Task: estimate the r2SCAN+rVV10 result for InMe3 adsorbed on amorphous Al2O3 with 7.2 F per nm² (coverage 0.90 per nm², reacted: split into InC2H6 (on F) and CH3 (on Al), 1 In-C bond opened) (remark: not checked against measurements; one small patch, and a learned potential made the glass; the surface is metastable, as it has a lower form; other products may be lower).
Answer: reactive adsorption energy from the gas (negative if exothermic) -1.89 eV

Task: estimate the DFT (r2SCAN) result for Lu2ReC2 (space group Pnma) (r2SCAN structure, axes b < a < c).
Answer: mean Fermi velocity 4.16 ×10⁵ m/s

Q: What does transition-state theory on HSE06-D3(BJ)//r2SCAN+rVV10 give for the reaction O-[C3H9Si]* + HfCp(NMe2)3 → O-Hf(C5H5)(NMe2)2* + [C3H9Si]NMe2 (HfCp(NMe2)3 = (cyclopentadienyl)tris(dimethylamido)hafnium) at a full inhibitor layer of (dimethylamino)trimethylsilane (bound by SiMe3(NMe2) + H* → SiC3H9* + C2H7N; 2.8 per nm²), less one molecule per cell, on OH-terminated amorphous SiO2 (4.1 OH nm⁻²) (1.45 nm² surface unit cell, gas-phase pressure of 10 Pa) (remark: not checked against measurements; one patch of a glass that a learned potential made; the slab has a lower form; with estimated vibrations)?
A: The log10 of the rate constant of the reaction from the adsorbed state in s⁻¹ (250 °C) is -15.4.

Task: estimate the r2SCAN+rVV10 result for the reaction Mo-[C5H13O2Si]* + MoO2Cl2 → Mo-MoOCl2(O[C5H13O2Si])* at a full inhibitor layer of trimethoxy(propyl)silane (bound by Si(nPr)(OMe)3 → SiC5H13O2* + CH2O* + ½ H2; 2.0 per nm²) on bare Mo(110) surface (in-plane cell area 1.54 nm²) (remark: not checked against measurements).
Answer: reaction energy (from the separated reactants to the adsorbed products) -2.43 eV

Q: What does hybrid DFT (HSE06) give for the point defect B_C in 4H-SiC (space group P63mc, no. 186) (4H polytype, charge 0, spin 1/2, on the quasi-cubic site of C, about C1 symmetry, nucleus: Si with 3 C at 1.87 to 1.91 Å and 1 B at 1.97 Å, 1.97 Å from the atom with the most spin)?
A: The net spin on the atom (in its Voronoi cell) is 0.071 electrons, the net s spin on the atom (in its PAW sphere) is 0.002 electrons, the net p spin on the atom (in its PAW sphere) is 0.041 electrons and the net d spin on the atom (in its PAW sphere) is 0.012 electrons.

Task: estimate the r2SCAN ΔSCF on r2SCAN+rVV10 geometries result for an O atom (bonded to 3 Rh of the surface) of the adsorbed product of the step OH* → O* + H* (earlier: OH is adsorbed alone) on pristine Rh(111) (surface coverage 1.01 nm⁻²) (remark: not checked against measurements; the product may have lower forms).
Answer: core-level O 1s binding-energy shift (relative to O bonded to 2 H in gaseous H2O, after adding the adsorbate-free surface's work function) -5.01 eV, initial-state part of the O 1s shift (relative to O bonded to 2 H in gaseous H2O, after adding the adsorbate-free surface's work function) 1.79 eV and final-state (screening) part of the O 1s shift (relative to O bonded to 2 H in gaseous H2O, after adding the adsorbate-free surface's work function) -6.80 eV

Task: estimate the PBEsol on r2SCAN geometries result for slip by [100] on (010) in TiSi (space group Pnma) (between atomic planes 1.82 Å apart, axes b < c < a) (remark: not checked against measurements).
Answer: unstable stacking fault energy (relaxed only along the normal) 2362 mJ/m²

Task: estimate the PBEsol on r2SCAN geometries result for shear displacement of 1/3[1-100] across the (0001) slip plane in Zr (space group P63/mmc, no. 194) (2% in-plane biaxial compression) (remark: not checked against measurements).
Answer: unstable stacking fault energy (relaxed only along the normal) 217 mJ/m² and fault energy after the whole slip (relaxed only along the normal) 191 mJ/m²

Q: What does hybrid DFT (HSE06) give for the S_Si–Cl_i pair in diamond cubic Si (charge 0, spin 1/2, about Cs symmetry, nucleus: S with 2 Si at 2.18 Å, part of the defect, 3.28 Å from the atom with the most spin) (remark: the isotropic part lacks core polarization)?
A: The principal ³³S hyperfine value (smallest in size) is 20.6 MHz, the principal ³³S hyperfine value (middle in size) is 20.6 MHz and the principal ³³S hyperfine value (largest in size) is 23.4 MHz.

Task: estimate the harmonic transition-state theory on rev-vdW-DF2 result for Pt(CH3)2(a) → Pt(CH2)(CH3)(a) + H(a) on the Pt(111) facet (remark: this method missed its lab check on barriers; a stray imaginary mode, so a lower structure may lie near).
Answer: log10 of the forward rate constant in s⁻¹ (200 °C) 7.8, log10 of the forward rate constant in s⁻¹ (300 °C) 8.6, log10 of the forward rate constant in s⁻¹ (400 °C) 9.2 and log10 of the backward rate constant in s⁻¹ (300 °C, per site at unit coverages) 5.7

Task: estimate the binary-encounter-Bethe (BEB) theory on Hartree-Fock orbitals with an ωB97M-V threshold result for gaseous PdO(OH) (name: hydroxooxopalladium) (remark: not checked against measurements; its ionization threshold is unsure; Hartree-Fock's electronic state may differ from DFT's).
Answer: electron-impact ionization rate coefficient (Maxwellian electrons, kT = 2 eV) 8.9e-17 m³/s, electron-impact ionization rate coefficient (Maxwellian electrons, kT = 3 eV) 8.8e-16 m³/s, electron-impact ionization rate coefficient (Maxwellian electrons, kT = 5 eV) 6.9e-15 m³/s and electron-impact ionization rate coefficient (Maxwellian electrons, kT = 10 eV) 4.2e-14 m³/s

Task: estimate the optB88-vdW//rev-vdW-DF2 result for the TaN(10-11) surface reaction Ta(NH2)F* → Ta(NH2)* + F* (ε phase, N-terminated slab) (remark: this method puts whole depositions too far uphill).
Answer: reaction energy (each species adsorbed separately) 0.36 eV

Q: What does RPBE//rev-vdW-DF2 give for SiH2I2(a) → SiHI2(a) + H(a) on the Cu(111) facet (remark: the barrier may be far too high, as the path may not begin at the reactant's lowest pose; it probably has a faster way to split; only an estimate, as no saddle converged; a reactant or product has no intact minimum)?
A: The energy of the transition state relative to the gas-phase reactant is 0.00 eV.

Task: estimate the rev-vdW-DF2 result for HCHO adsorbed on Si-terminated hexagonal MoSi2(10-11).
Answer: zero-point energy change on adsorption 0.11 eV, net Bader charge on the adsorbate -1.36 e, work function change on adsorption (one adsorbate per 1.07 nm²) -0.24 eV and highest harmonic wavenumber of the adsorbate 2983 cm-1

Task: estimate the RPBE//r2SCAN+rVV10 result for the etch step (*AsF)(*F)GaF2 → the surface without it + GaF3(g) (GaF3 leaving; once the site has reacted with 3 F2) on clean GaAs(110) surface (1.35 nm² slab cell) (remark: not checked against measurements).
Answer: reaction energy (to the separated products) 0.57 eV

Task: estimate the DFT-PBEsol result for oxygen vacancy in TiN(001)/amorphous Al2O3/TiN(001) capacitor stack with 5.2 nm⁻² of additional oxygen (N = 8.6×10¹³ cm⁻², 2.1 Å from the electrode's outermost plane at interface 2, site with 1 Al and 1 Ti bonds) (remark: one site in one model; not checked against measurements).
Answer: formation energy at the electrode's Fermi level (against O2 molecules) 4.60 eV, scavenging energy to move this site's O into the electrode (negative if favourable) (between the electrode's inner atoms) 6.15 eV and scavenging energy to move this site's O into the electrode (negative if favourable) (in a vacancy of N that the electrode already has) 0.10 eV